Calculated properties

C3H5N9 (P-1), +3% biaxial strain in the (001) plane, other dimensions held by evGW0@r2SCAN => calculated energy gap 7.01 eV
ScSrBaSbO6 (R3), cell parameters taken from BaSrScBiO6 by DD-r2SCANH => calculated energy gap 6.01 eV